Simulation summary

With PBEsol, we obtain for CsNCO (R3m) a low-frequency dielectric constant of 4.6.